DFT results

Calculations on the reaction C4H9S* + H* → BuSH at a full inhibitor layer of butanethiol (bound by BuSH + OH* → C4H9S* + H2O; 3.8 per nm²) on hydroxylated monoclinic HfO2(-111), with 2.3 terminal OH and 2.3 bridging OH per nm² (1.31 nm² cell) with transition-state theory on rev-vdW-DF2//r2SCAN+rVV10 (remark: r2SCAN+rVV10 missed its lab check on layers' densities and losses; the loss may only thin the layer; the saddle may be that of another motion) yield a base-10 logarithm of the per-site net rate in s⁻¹ at 150 °C, assuming no competing reactions of -0.2, a base-10 logarithm of the per-site net rate in s⁻¹ at 250 °C, assuming no competing reactions of 3.4, a base-10 logarithm of the per-site net rate in s⁻¹ at 350 °C, assuming no competing reactions of 5.8 and a base-10 logarithm of the per-site net rate in s⁻¹ at 450 °C, assuming no competing reactions of 7.4. Calculations on MoCl5 adsorbed on a full inhibitor layer of (dimethylamino)dimethyl(octyl)silane (bound by SiMe2(nOct)(NMe2) → SiC12H28N* + ½ H2; 2.6 per nm²), less one molecule per cell, on bare Mo(110) (1.54 nm² cell) with transition-state theory on rev-vdW-DF2//r2SCAN+rVV10 (remark: not checked against measurements; the inhibitors move aside, over an unknown barrier; with estimated vibrations) yield an activation energy for molecular desorption from the Arrhenius equation at 400 °C of 6.21 eV, a log10 of the molecular desorption rate constant in s⁻¹ at 250 °C of -41.8, a log10 of the molecular desorption rate constant in s⁻¹ at 400 °C of -28.4 and a log10 of the molecular desorption rate constant in s⁻¹ at 550 °C of -20.0. Calculations on the reaction O-[C3H9Si]* + HfCl4 → O-HfCl3* + [C3H9Si]Cl at a full inhibitor layer of (dimethylamino)trimethylsilane (bound by SiMe3(NMe2) + H* → SiC3H9* + C2H7N; 2.8 per nm²) on ZnO(0001) (wurtzite, hydroxylated, bridging OH 5.6/nm²) (1.44 nm² cell, gas at 10 Pa) with transition-state theory on optB88-vdW//r2SCAN+rVV10 (remark: not checked against measurements; from a constrained structure, not a true saddle; the polar slab has an unscreened field; the top may be a constrained point on the way into the layer; with estimated vibrations) yield an Arrhenius activation energy for reaction from the adsorbed state (250 °C) of 0.71 eV, a log10 of the first-order rate constant for reaction of the adsorbed species, in s⁻¹, at 250 °C of 5.2 and a log10 of the reaction probability per surface collision at 250 °C of -8.1. With transition-state theory on r2SCAN+rVV10, we obtain for the reaction C4H7O2* + H2 → nPrCOOH + H* at a full inhibitor layer of butanoic acid (bound by nPrCOOH + OH* → C4H7O2* + H2O; 0.7 per nm²) on methylated a-SiO2 representing SiOCH, with surface densities of 2.8 nm⁻² for Si-CH3 and 1.4 nm⁻² for OH (1.45 nm² cell, gas at 10 Pa) (remark: this method missed its lab check on layers' densities and losses; one patch of a glass that a learned potential made; the slab may have a lower form) an Arrhenius activation energy for reaction from the adsorbed state (250 °C) of 1.51 eV, a log10 A (s⁻¹), reaction from the adsorbed state, 250 °C of 9.5, a log10 of the first-order rate constant for reaction of the adsorbed species, in s⁻¹, at 250 °C of -5.1, a log10(k_−1/s⁻¹) for the reverse step at 250 °C of 5.2, an Arrhenius activation energy for product desorption into the gas phase at 250 °C of 0.49 eV and a log10(A_des / s⁻¹) for the gaseous product at 250 °C of 16.7. Calculations on the reaction HfCl4 → HfCl3* + Cl* at a full inhibitor layer of butylsilane (bound by SiH3(nBu) → SiC4H11* + ½ H2; 4.7 per nm²) on clean W(110) surface (1.48 nm² cell, gas at 10 Pa) with transition-state theory on rev-vdW-DF2//r2SCAN+rVV10 (remark: not checked against measurements; from a constrained structure, not a true saddle; other bonds change too; the top may be a constrained point on the way into the layer; with estimated vibrations) yield an Arrhenius activation energy for reaction from the adsorbed state (250 °C) of 1.55 eV, a log10 of the first-order rate constant for reaction of the adsorbed species, in s⁻¹, at 250 °C of -3.3, a log10(k_−1/s⁻¹) for the reverse step at 250 °C of 4.9 and a log10 of the gross forward rate per site in s⁻¹ at 250 °C, not corrected for the reverse reaction of -13.8. With transition-state theory on optB88-vdW//r2SCAN+rVV10, we obtain for the reaction [C12H28NSi]* + Ru(EtCp)2 → EtCp* + [C12H28NSi]Ru(EtCp)* (Ru(EtCp)2 = bis(ethylcyclopentadienyl)ruthenium) at a full inhibitor layer of (dimethylamino)dimethyl(octyl)silane (bound by SiMe2(nOct)(NMe2) → SiC12H28N* + ½ H2; 1.1 per nm²) on bare TiN(100) slab (1.78 nm² cell, gas at 10 Pa) (remark: not checked against measurements; from a constrained structure, not a true saddle; its electronic state is in doubt; the final products' energy is unknown; with estimated vibrations) a base-10 logarithm of the per-site net rate in s⁻¹ at 150 °C, assuming no competing reactions of -53.0, a base-10 logarithm of the per-site net rate in s⁻¹ at 250 °C, assuming no competing reactions of -43.1 and a base-10 logarithm of the per-site net rate in s⁻¹ at 350 °C, assuming no competing reactions of -36.3. Calculations on the reaction [C9H21NO3Si]H* + HfCl4 → [C9H21NO3Si]HfCl3* + HCl at a full inhibitor layer of (3-aminopropyl)triethoxysilane (bound by APTES → SiC9H22NO3* + H*; 1.7 per nm²) on amorphous Si3N4 with 4.3×10¹⁴ cm⁻² NH2 and 4.3×10¹⁴ cm⁻² NH (1.16 nm² cell) with optB88-vdW//r2SCAN+rVV10 (remark: not checked against measurements; its edge-sharing tetrahedra may be unusually reactive; one patch of a glass that a learned potential made; the reference layer relaxed to a lower form; the slab has a lower form) yield a ΔE, separated reactants → separated products of 0.06 eV. Calculations on tricarbonyl(trimethylenemethane)ruthenium adsorbed on a full inhibitor layer of pyridine (bound by pyridine → C5H4N* + H*; 2.0 per nm²) on amorphous MoO3 with 4.1 OH/nm² (model of the native oxide on Mo) (1.46 nm² cell, gas at 10 Pa) with transition-state theory on rev-vdW-DF2//r2SCAN+rVV10 (remark: not checked against measurements; a structure isn't fully relaxed; one patch of a glass that a learned potential made; with estimated vibrations) yield a log10 θeq of the intact molecule at 250 °C, neglecting reactions of -7.3. With rev-vdW-DF2//r2SCAN+rVV10, we obtain for the reaction [C2H3O2]* + Hf(OiPr)4 → OiPr* + [C2H3O2]Hf(OiPr)3* (Hf(OiPr)4 = tetraisopropoxohafnium) at a full inhibitor layer of acetic acid (bound by AcOH → C2H3O2* + ½ H2; 6.7 per nm²), less one molecule per cell, on clean Cu(111) surface (1.48 nm² cell) (remark: not checked against measurements; an unconfirmed saddle) a TS energy relative to separated reactants of 0.31 eV and an activation energy from the adsorbed state of 1.02 eV. With transition-state theory on optB88-vdW//r2SCAN+rVV10 (no better than guessing on published processes), we obtain for the initial uptake of bis(cyclopentadienyl)ruthenium with no inhibitor on bare Co(0001) versus amorphous SiO2 with 4.1 OH per nm² (precursor at 10 Pa) (remark: r2SCAN+rVV10 missed its lab check on sticking probabilities; first steps on ideal surfaces, not a film's selectivity; one patch of a glass that a learned potential made; the slab has a lower form; this approach missed its lab check on selectivity; uptake on Co(0001) may be too high) a log10(R_Co(0001)/R_SiO2) for uptake at 150 °C of 14.4, a log10(R_Co(0001)/R_SiO2) for uptake at 250 °C of 11.6 and a log10(R_Co(0001)/R_SiO2) for uptake at 350 °C of 9.5. With transition-state theory on r2SCAN+rVV10, we obtain for the reaction C4H7O2* + H2O → nPrCOOH + OH* at a full inhibitor layer of butanoic acid (bound by nPrCOOH → C4H7O2* + ½ H2; 6.3 per nm²) on clean Ru(0001) surface (1.57 nm² cell, gas at 10 Pa) (remark: this method missed its lab check on layers' densities and losses) an Arrhenius activation energy for product desorption into the gas phase at 250 °C of 1.42 eV, a log10(A_des / s⁻¹) for the gaseous product at 250 °C of 20.2 and a log10 k in s⁻¹ for the product desorption step at 250 °C of 6.5. Calculations on the reaction Ru(C6H6)(chd·H)* + H2 → Ru(chd·H)(H2)* + C6H6 (with the co-reactant's H-H bond parted) on a-Al2O3 at 7.2 OH nm⁻² with surface-bound O-Ru(C6H6)(chd·H)* from the Ru(C6H6)(chd) + O-H* step that moves H onto chd (1.11 nm² cell) with r2SCAN+rVV10 (remark: one patch of a glass that a learned potential made; the slab has a lower form) yield a minimum possible magnitude of the transition state's imaginary frequency of 198 1/cm and a zero-point energy correction to the transition-state energy relative to the separated reactants of 0.08 eV. Calculations on the reaction O-H* + Ta(NMe2)5 → O-Ta(NMe2)4* + HNMe2 (Ta(NMe2)5 = pentakis(dimethylamido)tantalum) on amorphous RuO2 film on Ru(0001) bearing 3.8 OH/nm² (model of the native oxide on Ru) (1.57 nm² cell) with r2SCAN+rVV10 (remark: a structure isn't fully relaxed; one patch of a glass that a learned potential made) yield an atoms-in-molecules (AIM) charge of the reacting H atom at the transition state of 0.57 e, an atoms-in-molecules (AIM) charge of the reacting Ta atom at the transition state of 2.73 e and an atoms-in-molecules (AIM) charge of the reacting N atom at the transition state of -1.21 e. Calculations on Ge2H6 adsorbed on H-passivated Si(110) with a single H bonded to every outermost Si atom (1.25 nm² cell) with rev-vdW-DF2//r2SCAN+rVV10 (remark: not checked against measurements) yield a non-dissociative adsorption energy (negative if bound) of -0.25 eV. With transition-state theory on optB88-vdW//r2SCAN+rVV10 (no better than guessing on published processes), we obtain for the initial uptake of trihydrido(trimethylamine)aluminium with no inhibitor on bare TiN(100) versus amorphous SiO2 with 4.1 OH per nm² (precursor at 10 Pa) (remark: r2SCAN+rVV10 missed its lab check on sticking probabilities; first steps on ideal surfaces, not a film's selectivity; one patch of a glass that a learned potential made; the limits are for a further step that takes 1 s or no time; the slab has a lower form; this approach missed its lab check on selectivity; uptake on TiN(100) may be too high) a lower limit of log10 of the uptake rate on TiN(100) over that on SiO2 at 350 °C of -1.3 and an upper limit of the common logarithm of the ratio of the uptake rate on the (100) surface of TiN to that on SiO2 at 350 °C of 0.0. With transition-state theory on r2SCAN+rVV10, we obtain for the reaction [C4H9S]* + CoCp2 → C5H5* + [C4H9S]Co(C5H5) (CoCp2 = bis(cyclopentadienyl)cobalt) at a full inhibitor layer of butanethiol (bound by BuSH → C4H9S* + ½ H2; 6.1 per nm²), less one molecule per cell, on clean Co(0001) surface (1.47 nm² cell, gas at 10 Pa) (remark: not checked against measurements; a structure isn't fully relaxed; an inhibitor lifts off the surface, over an unknown barrier; from a constrained structure, not a true saddle; its electronic state is in doubt; the final products' energy is unknown; with estimated vibrations) a base-10 logarithm of the per-site net rate in s⁻¹ at 150 °C, assuming no competing reactions of -27.5, a base-10 logarithm of the per-site net rate in s⁻¹ at 250 °C, assuming no competing reactions of -22.5 and a base-10 logarithm of the per-site net rate in s⁻¹ at 350 °C, assuming no competing reactions of -19.1. Calculations on tricarbonyl(trimethylenemethane)ruthenium adsorbed on Ge(100)-(2×1):H with one H per dimer atom (1.28 nm² cell, gas at 10 Pa) with transition-state theory on rev-vdW-DF2//r2SCAN+rVV10 (remark: not checked against measurements) yield a log10 θeq of the intact molecule at 250 °C, neglecting reactions of -10.4.